Calculated properties

We ran PET-OMat, anharmonic (SCPH), on a structure that the potential relaxed and DFT didn't on CoF3He (I4/mcm, #140) (temperature: 300) and found that its minimum static SCPH frequency in the supercell at 300 K with a machine-learning interatomic potential is 45 cm⁻¹, its SCPH static frequency of the lowest cell-doubling phonon at 300 K with an MLIP is 45 cm⁻¹, its SCPH anharmonicity score at 300 K computed with a machine-learned interatomic potential is 0.49, its MLIP-based SCPH lattice vibrational free energy at 300 K is 3.6 meV atom⁻¹ and its minimum T with no imaginary phonon modes (SCPH + MLIP) is 0.0 K.
We ran PET-MAD, anharmonic (SCPH), on a structure that the potential relaxed and DFT didn't on BaHg2Sn2 (I4/mmm, #139) (temperature: 300) and found that its minimum static SCPH frequency in the supercell at 300 K with a machine-learning interatomic potential is 19 cm⁻¹, its SCPH static frequency of the lowest cell-doubling phonon at 300 K with an MLIP is 21 cm⁻¹, its SCPH anharmonicity parameter σ at T = 300 K with quantum nuclear motion, using a machine-learning interatomic potential is 0.33, its MLIP-based SCPH lattice vibrational free energy at 300 K is -92.0 meV atom⁻¹, its minimum T with no imaginary phonon modes (SCPH + MLIP) is 0.0 K and its degree of anharmonicity σ at 300 K from SCPH with a machine-learning interatomic potential, neglecting zero-point vibrations is 0.33.
We ran PET-MAD, anharmonic (SCPH), on a structure that the potential relaxed and DFT didn't on BeNNa (Pnma, #62) (temperature: 300) and found that its minimum static SCPH frequency in the supercell at 300 K with a machine-learning interatomic potential is 45 cm⁻¹, its SCPH static frequency of the lowest cell-doubling phonon at 300 K with an MLIP is 45 cm⁻¹, its SCPH anharmonicity parameter σ at T = 300 K with quantum nuclear motion, using a machine-learning interatomic potential is 0.21, its MLIP-based SCPH lattice vibrational free energy at 300 K is 63.6 meV atom⁻¹, its minimum T with no imaginary phonon modes (SCPH + MLIP) is 0.0 K and its degree of anharmonicity σ at 300 K from SCPH with a machine-learning interatomic potential, neglecting zero-point vibrations is 0.19.